First-principles data

c-[CCCHCHCHCH]* → CHCHCHCHCC* on Mo(111) was studied in harmonic transition-state theory on RPBE//rev-vdW-DF2, where its log10 k_fwd (s⁻¹) at 200 °C equals 5.8, its log10 k_fwd (s⁻¹) at 300 °C equals 7.0, its log10 k_fwd (s⁻¹) at 400 °C equals 7.9 and its log10(k_rev/s⁻¹) at 300 °C equals 4.5.

Within DD-PBE0, the N dopant at the O site of amorphous Ga-Zn-O with cation ratio Ga:Zn = 1:1 (where the host O had bonds of 1.91 Å to Ga and 1.98, 2.00 and 2.02 Å to Zn, Fermi level at the bottom of the conduction band, with respect to 1/2 N2 and 1/2 O2) (remark: a learned potential made the glass; not checked against measurements, and a related check on crystals missed; one site in one model) is found to have an E_f (q = +1) of 6.16 eV and an E_f (q = -1) of 3.35 eV.

Within HSE06 on r2SCAN+rVV10 geometries, the antipolar Pbca polymorph of HfO2 co-substituted with aluminum (12.5% of metal sites) and germanium (6.25% of metal sites) and compensated by oxygen vacancies (3.12% of oxygen sites) (relaxed lattice parameters and positions (zero stress), one Hf26Al4Ge2O62 SQS, no configurational averaging) (remark: not checked against measurements; the polar phase is strongly distorted) is found to have a relative energy with respect to the ferroelectric Pca2_1 phase of 7.3 meV per formula unit.

Within PBE0-D3(BJ), gaseous [B(SH)3]2 is found to have a total dipole moment of 0.29 D, an ε_HOMO of -7.49 eV, a theoretical ΔE_HOMO-LUMO of 6.53 eV, a ZPE correction to the electronic energy of 178.3 kJ/mol, an entropy at 298 K and standard pressure of 501 J/(mol K) and a harmonic wavenumber of the strongest infrared band of 779 cm-1.

Within LAK + Landauer transport, the W/W via interface, bcc (110) on both sides, with 7 Cl atoms/nm² at the interface (from bottom to top, no twist between close-packed directions) (remark: the same calculation in r2SCAN missed its lab check on sharp joins of pure metals; an idealized interface; a lower structure may exist) is found to have a specific resistance (resistance × area) of 1.66 fΩ m², a mean reflection coefficient for electrons of 53.6 % and a specific Landauer conductance (per unit area) of 0.3234 ×10¹⁵ S/m².

the reaction Ti(CH3CH(CH3)O)* + H* → Ti* + CH3CH(CH3)OH* on Al-terminated γ-TiAl(110) was studied in rev-vdW-DF2 (remark: this method puts whole depositions too far uphill), where its energy change of the surface reaction, each species adsorbed on its own equals 1.87 eV.

Within optB88-vdW//rev-vdW-DF2, CH3-covered Si-terminated CoSi2(111) (A = 1.12 nm²) (remark: not checked against measurements; the surface itself rearranges; at best metastable in rev-vdW-DF2; a forced packing, past saturation) is found to have a coverage-averaged adsorption energy at 13.5/nm², per adsorbate, negative when stable of -1.13 eV.

rock salt-type AlN:Mg,Si (16.7% Mg, 16.7% Si, relative to all cations) (relaxed lattice parameters and positions (zero stress), one Al32Mg8Si8N48 SQS, no configurational averaging) was studied in HSE06 on r2SCAN+rVV10 geometries (remark: not checked against measurements), where its valence band top measured from that of the wurtzite phase, using anion alignment equals -0.09 eV and its conduction band edge position relative to the wurtzite conduction band edge, aligned at the anions equals 0.66 eV.

ZnO in the B4 (wurtzite) structure ((0001)-oriented film, 0% biaxial strain) was studied in PBEsol (remark: not checked against measurements), where its a-axis length equals 3.229 Å and its c-axis length equals 5.214 Å.

Within r²SCAN, an added aluminum atom in amorphous SiOₓ at x = 1.75 (charge q = +3, EF − E_VBM = Eg/2, mean of the per-cell minimum-energy sites) (remark: not checked against measurements; the glass is a bond-switching model) is found to have a heat of solution relative to bulk Al of 6.11 eV and a solution energy relative to a free Al atom of 2.53 eV.

Within ωB97M-V//ωB97X-D3(BJ), gaseous TiF(OH)3 (name: fluorotrihydroxotitanium) (remark: not checked against measurements) is found to have a vertical ionization potential of 12.08 eV, an adiabatic ionization energy of 10.85 eV, an adiabatic electron affinity (AEA) of 0.75 eV and a first VDE of the corresponding monoanion of 1.66 eV.

Within ωB97X-D3(BJ), gaseous AlHF⁺ (singlet, cation of: fluorohydridoaluminium) is found to have an Al–H interatomic distance of 1.541 Å, an Al–F interatomic distance of 1.598 Å and a F-Al-H bond angle of 180 degrees.

Within ωB97X-D3(BJ), gaseous RuEt(CO)2 (name: dicarbonyl(ethyl)ruthenium) is found to have a zero-point vibrational energy of 2.208 eV.

Within DD-RSH-CAM, Re on Zr's site in monoclinic ZrO2 (space group P21/c) is found to have a minimum Re–O interatomic distance in charge state 0 of 1.96 Å, an off-center distance of the Re dopant, charge state 0 of 0.25 Å, a minimum Re–O interatomic distance in charge state -1 of 2.00 Å and an off-center distance of the Re dopant, charge state -1 of 0.24 Å.

Within RPBE + transition-state theory with r2SCAN vibrations, Al on Nb's site paired with one Nb vacancy in Al3Nb (space group I4/mmm) (D022 structure) (remark: the same calculation in r2SCAN missed its lab check on diffusion in compounds) is found to have a lg D of the defect itself, ⊥ c, 300 °C, D in cm² s⁻¹ of -38.6.

the gas-phase dissociative ionization e⁻ + O2 → O⁺ + O + 2 e⁻ (parent molecule: oxygen) was studied in B2GP-PLYP-D3(BJ)//ωB97X-D3(BJ) (remark: not checked against measurements), where its thermochemical reaction threshold ΔE(0 K) equals 18.69 eV.